r2SCAN predicts that a Mo-on-Pd substitution (Mo(Pd)) (site 1 of 2) in rhombohedral platinum palladium selenide (PtPd4Se8) (No. 166) (25% Mo-doped) (remark: doubtful: the cells may differ in a second way, such as a distortion that only some of them made, so their differences needn't come from the stated change) has an average distance from the dopant site to its 6 nearest neighbors of 2.569 Å.
r2SCAN gives an Au-on-Ga substitution (Au(Ga)) in rock-salt GaN (1 out of 16) an average distance from the dopant site to its 6 nearest neighbors of 2.221 Å and a relative change in mean atomic volume of 3.190 %.
r2SCAN gives In substituting for Sr in Sr6GeO8 (Fm-3m) (16.7% In) an average distance from the dopant site to its 6 nearest neighbors of 2.590 Å and a relative change in mean atomic volume of -0.041 %.
r2SCAN predicts that Bi substituting for Ti (site 2 of 3) in Ti2CrN3 (C2/m) (25% Bi) has an average distance from the dopant site to its 6 nearest neighbors of 2.787 Å and a relative change in mean atomic volume of 27.40 %.
r2SCAN gives a Hg-on-Au substitution (Hg(Au)) (next to 2 Au and 4 Pt) in orthorhombic Ba2Pt5Au5 intermetallic (No. 47) (20% Hg-doped) an average distance from the dopant site to its 6 nearest neighbors of 2.792 Å and a relative change in mean atomic volume of 1.487 %.
r2SCAN predicts that an Al-on-Mo substitution (Al(Mo)) (site 1 of 2) in δ-MoN (No. 186) (1 out of 16) (remark: doubtful: a reported test of magnetic order or of stability may not show what is said of it) has an average distance from the dopant site to its 6 nearest neighbors of 2.072 Å.
r2SCAN predicts that a vanadium-on-Ti substitution (site 4 of 4) in triclinic titanium oxide (Ti4O7) (No. 2) (1 out of 16) (remark: doubtful: the cells may be in different spin or electronic states, so their differences needn't come from the stated change) has an average distance from the dopant site to its 6 nearest neighbors of 2.040 Å and a relative change in mean atomic volume of -0.150 %.
r2SCAN predicts that Sb substituting for Nb in Zr3Ti2NbN6 (P3m1) (1 in 4) (remark: doubtful: the cells may differ in a second way, such as a distortion that only some of them made, so their differences needn't come from the stated change) has an average distance from the dopant site to its 6 nearest neighbors of 2.242 Å.
r2SCAN gives a Nb-on-vanadium substitution (Nb(V)) in orthorhombic vanadium selenide (VSe) (No. 63) (1 out of 16) (remark: doubtful: the run may have ended in a false, metastable or unconverged electronic or spin state) an average distance from the dopant site to its 6 nearest neighbors of 2.682 Å and a relative change in mean atomic volume of 0.244 %.
r2SCAN gives a Pb-on-Ga substitution (Pb(Ga)) in cubic sodium indium gallium fluoride (NaIn2GaF6) (No. 225) (1 out of 4) an average distance from the dopant site to its 6 nearest neighbors of 2.435 Å and a relative change in mean atomic volume of 6.586 %.
r²SCAN+rVV10 predicts that a Sc-on-Zr substitution (Sc(Zr)) in monoclinic zirconium molybdenum oxide (ZrMo2O8) (No. 12) (1 out of 4) has an average distance from the dopant site to its 6 nearest neighbors of 2.080 Å.
r²SCAN+rVV10 gives Sb substituting for S in galena (PbS) (Fm-3m) (25% Sb) (remark: doubtful: the k-mesh, or the interpolation on it, may be too coarse) an average distance from the dopant site to its 6 nearest neighbors of 3.079 Å.
r2SCAN predicts that a Sr-on-Rb substitution (Sr(Rb)) (site 1 of 2) in rhombohedral rubidium indium bismuth bromide (Rb2InBiBr6) (No. 146) (1 out of 6) has an average distance from the dopant site to its 6 nearest neighbors of 3.111 Å and a relative change in mean atomic volume of -0.561 %.
r2SCAN gives a Mg-on-Ag substitution (Mg(Ag)) in trigonal KAgSiF6 (No. 149) (1 out of 6) an average distance from the dopant site to its 6 nearest neighbors of 1.985 Å and a relative change in mean atomic volume of -5.410 %.
PBEsol predicts that a Mo-on-Sb substitution (Mo(Sb)) in triclinic Y6Sb2As3Te (No. 2) (1 out of 6) (remark: doubtful: the result may have an error that comes from the set-up or the analysis) has an average distance from the dopant site to its 6 nearest neighbors of 2.929 Å.
HSE06 gives B at the Zn position in zinc tungsten oxide (ZnWO4) (P2/c, #13) (1 out of 4) an average distance from the dopant site to its 6 nearest neighbors of 2.112 Å and a relative change in mean atomic volume of 8.869 %.
r2SCAN gives an In-on-Tl substitution (In(Tl)) (next to 3 F and 3 O) in rhombohedral Tl3TeO3F3 (No. 146) (1 out of 9) an average distance from the dopant site to its 6 nearest neighbors of 2.320 Å and a relative change in mean atomic volume of -5.446 %.
r2SCAN gives P substituting for N in CrMo2CN2 (P-6m2) (1 in 8) an average distance from the dopant site to its 6 nearest neighbors of 2.284 Å.
PBEsol gives a Li-on-Au substitution (Li(Au)) (next to 2 In and 4 Sn) in monoclinic Au4InSn5 intermetallic (No. 12) (1 out of 20) (remark: doubtful: the result may have an error that comes from the set-up or the analysis) an average distance from the dopant site to its 6 nearest neighbors of 2.908 Å.
r²SCAN+rVV10 predicts that a Sb-on-Pb substitution (Sb(Pb)) in trigonal Pb2GeBr6 (No. 162) (1 out of 6) (remark: doubtful: the cell's symmetry or starting geometry may have kept it from a lower structure) has an average distance from the dopant site to its 6 nearest neighbors of 2.969 Å.
r2SCAN gives a Hf-on-Zr substitution (Hf(Zr)) (next to 6 P) in rhombohedral Zr4P3S (No. 166) (1 out of 16) an average distance from the dopant site to its 6 nearest neighbors of 2.621 Å.
r2SCAN gives a Ge-on-C substitution (Ge(C)) (next to 3 Mo and 3 Zr) in rhombohedral zirconium titanium molybdenum carbide (Zr2TiMoC4) (No. 160) (1 out of 16) (remark: doubtful: the cell, or its vacuum, may be too small for this result) an average distance from the dopant site to its 6 nearest neighbors of 2.510 Å.
r2SCAN predicts that Ga substituting for Co in MgTl2CoF6 (Fm-3m) (1 in 4) (remark: doubtful: two programs disagree under PBEsol) has an average distance from the dopant site to its 6 nearest neighbors of 1.922 Å.
r2SCAN gives a Co-on-Fe substitution (Co(Fe)) in cubic SrFeO3 (1 out of 8) (remark: doubtful: the run may have ended in a false, metastable or unconverged electronic or spin state) an average distance from the dopant site to its 6 nearest neighbors of 1.925 Å.
r2SCAN predicts that Si substituting for Ga (6-fold site) in YSc5Ga2N8 (Cm) (1 in 6) (remark: doubtful: a label or description may not fit the structure that was computed) has an average distance from the dopant site to its 6 nearest neighbors of 2.145 Å.
HSE06 gives an Ag-on-In substitution (Ag(In)) in monoclinic InNbO4 (12.5% Ag-doped) (remark: doubtful: the cells may differ in a second way, such as a distortion that only some of them made, so their differences needn't come from the stated change) an average distance from the dopant site to its 6 nearest neighbors of 2.182 Å.
HSE06 gives an Au-on-Ge substitution (Au(Ge)) in rutile GeO2 (1 out of 16) (remark: doubtful: two programs disagree under PBEsol) an average distance from the dopant site to its 6 nearest neighbors of 2.015 Å.
r²SCAN+D3(BJ) predicts that Bi substituting for Mo in MoReSn2S8 (P-6m2) (1 in 4) has an average distance from the dopant site to its 6 nearest neighbors of 2.676 Å and a relative change in mean atomic volume of 2.305 %.
r2SCAN gives a Zn-on-Co substitution (Zn(Co)) (6-fold site) in orthorhombic nickel cobalt oxide (NiCo2O4) (No. 74) (1 out of 8) an average distance from the dopant site to its 6 nearest neighbors of 2.055 Å.
r2SCAN gives a Si-on-In substitution (Si(In)) in rhombohedral yttrium scandium indium nitride (Y2ScInN4) (No. 160) (1 out of 4) (remark: doubtful: the result may have an error that comes from the set-up or the analysis) an average distance from the dopant site to its 6 nearest neighbors of 2.192 Å.
r2SCAN predicts that Ga substituting for Pb (site 1 of 5) in Pb5Sn2S5Se2 (Cm) (1 in 15) (remark: doubtful: the k-mesh, or the interpolation on it, may be too coarse) has an average distance from the dopant site to its 6 nearest neighbors of 2.858 Å.
r2SCAN predicts that an Ag-on-Mo substitution (Ag(Mo)) (site 1 of 2) in β′-MoO3 (No. 14) (1 out of 8) has an average distance from the dopant site to its 6 nearest neighbors of 2.066 Å and a relative change in mean atomic volume of 0.708 %.